First-principles data

With r2SCAN meta-GGA, we obtain for Mo-site In (In_{Mo}) (site 1 of 2) in Mo6BaTe6 [P-6, No. 174] (substituted fraction x = 1/12) (remark: doubtful: a missing or small moment may come from starting with too little spin, or none) a calculated energy of the lowest unoccupied state relative to the highest occupied state of 0.000 eV.

Calculations on a neutral Ag vacancy in Ca4AuAgN2 [Pm] (32-atom cell) with HSE06 hybrid DFT yield a calculated energy of the lowest unoccupied state relative to the highest occupied state of 0.000 eV.

Calculations on a neutral Te monovacancy (V_{Te}) (site 1 of 4) in In8Te4Se3S [Pm, No. 6] (32-atom simulation cell) with rVV10 yield a calculated energy of the lowest unoccupied state relative to the highest occupied state of 0.033 eV.

With HSE03, we obtain for Li-site Zn (Zn_{Li}) in beta-VLiPO5 (substituted fraction x = 1/4) a calculated energy of the lowest unoccupied state relative to the highest occupied state of 0.000 eV, a total spin moment per cell of 5 Bohr magnetons and a highest spin magnetic moment among all atomic sites of 1.334 Bohr magnetons.

Calculations on a neutral Y vacancy in YPdAs [P31m] (27-atom cell) with mBEEF yield a calculated energy of the lowest unoccupied state relative to the highest occupied state of 0.000 eV.

With CAM-B3LYP, we obtain for a neutral O interstitial in Y6RuI10 [P-1] (34-atom cell) a calculated energy of the lowest unoccupied state relative to the highest occupied state of 3.164 eV, a total spin moment per cell of 0.000 Bohr magnetons and a highest spin magnetic moment among all atomic sites of 0.230 Bohr magnetons.

With sX-LDA, we obtain for Zn-site Al (Al_{Zn}) (site 2 of 5) in Zn5MgTe6 [P3m1, No. 156] (substituted fraction x = 1/15) a calculated energy of the lowest unoccupied state relative to the highest occupied state of 0.000 eV.

With HSE06 hybrid DFT, we obtain for CoCuBaF6 [C2, No. 5] a calculated energy of the lowest unoccupied state relative to the highest occupied state of 3.292 eV and a highest spin magnetic moment among all atomic sites of 2.715 Bohr magnetons.